Simulation summary

1. a-InGaZnO₄ (cooling rate 3 K/ps), O atom (bonded to 1 In, 2 Ga and 1 Zn; 3.76 Å from the defect) at an O vacancy (charge 0; the missing O was bonded to 3 Ga; nearest metals Ga at 1.7 Å, Ga at 1.9 Å, Ga at 2.4 Å, Ga at 2.8 Å and Zn at 3.3 Å): DFT-r2SCAN (remark: such values missed their lab check; a learned potential made the glass) NQCC C_Q for ¹⁷O -3.58 MHz, electric field gradient asymmetry parameter 0.46